VSn2 in #70; GGA-PBEsol; DOS near EF (about ±0.4 eV): 0.689 states/eV per atom
Ta2Nb5VN8 in #156, at 3 GPa; r²SCAN; DOS near EF (about ±0.4 eV): 0.344 states/eV per atom
CdNb2Se6 in P42/mnm; rSCAN; DOS near EF (about ±0.4 eV): 0.281 states/eV per atom
Ga3NPAs in #8; GGA-PBEsol; DOS near EF (about ±0.4 eV): 0.108 states/eV per atom